hexagonal SrIn2P2 (P6_3/mmc, no. 194) | hybrid DFT (HSE06) | total magnetic moment per atom: 0.00 μB/atom
(10-2)-oriented monoclinic Ba2UO5 surface (C2/c, no. 15) | DFT (r2SCAN) | surface energy per unit area: 0.75 J m⁻²